{"formula": "orthorhombic Rh₂SrZn₅", "sg": "Immm", "xc": "DFT-r2SCAN", "colour CIELAB (L*)": 83, "colour CIELAB (a*)": 2, "colour CIELAB (b*)": 8, "colour CIELAB (C*)": 8}
{"formula": "tetragonal CuGe₂LaPd", "sg": "P4/nmm", "xc": "DFT-r2SCAN", "colour CIELAB (L*)": 74, "colour CIELAB (a*)": 2, "colour CIELAB (b*)": 5, "colour CIELAB (C*)": 6}
{"formula": "orthorhombic C₄NZr₅", "sg": "Immm", "xc": "DFT-r2SCAN", "colour CIELAB (L*)": 68, "colour CIELAB (a*)": 1, "colour CIELAB (b*)": 1, "colour CIELAB (C*)": 1}
{"formula": "cubic Co₇Hf₄Si₆", "sg": "Im3̄m", "xc": "DFT-r2SCAN", "colour CIELAB (L*)": 77, "colour CIELAB (a*)": 6, "colour CIELAB (b*)": 1, "colour CIELAB (C*)": 6}
{"formula": "La6IrPt5", "sg": "C2/m", "xc": "DFT-r2SCAN", "colour CIELAB (L*)": 78, "colour CIELAB (a*)": 14, "colour CIELAB (b*)": 15, "colour CIELAB (C*)": 21}
{"formula": "PtAuTe4", "sg": "C2/m", "xc": "r2SCAN+rVV10", "colour CIELAB (L*)": 89, "colour CIELAB (a*)": -1, "colour CIELAB (b*)": 6, "colour CIELAB (C*)": 6}
{"formula": "Sc6SiAs2S3", "sg": "C2/m", "xc": "DFT-r2SCAN", "colour CIELAB (L*)": 67, "colour CIELAB (a*)": 0.00, "colour CIELAB (b*)": 2, "colour CIELAB (C*)": 2}
{"formula": "tetragonal Al₄BaRhSi₂", "sg": "P4/mmm", "xc": "DFT-r2SCAN", "colour CIELAB (L*)": 77, "colour CIELAB (a*)": -1, "colour CIELAB (b*)": 1, "colour CIELAB (C*)": 1}
{"formula": "tetragonal In₄K", "sg": "I4/mmm", "xc": "DFT-r2SCAN", "colour CIELAB (L*)": 83, "colour CIELAB (a*)": -3, "colour CIELAB (b*)": 6, "colour CIELAB (C*)": 7}
{"formula": "tetragonal NbPdTa", "sg": "I4mm", "xc": "DFT-r2SCAN", "colour CIELAB (L*)": 82, "colour CIELAB (a*)": 1, "colour CIELAB (b*)": 3, "colour CIELAB (C*)": 3}
{"formula": "CaZn3Al2", "sg": "P6/mmm", "xc": "DFT-r2SCAN", "colour CIELAB (L*)": 86, "colour CIELAB (a*)": -1, "colour CIELAB (b*)": 0.00, "colour CIELAB (C*)": 1}
{"formula": "LaAu6Zn6", "sg": "Immm", "xc": "DFT-r2SCAN", "colour CIELAB (L*)": 87, "colour CIELAB (a*)": -2, "colour CIELAB (b*)": 5, "colour CIELAB (C*)": 5}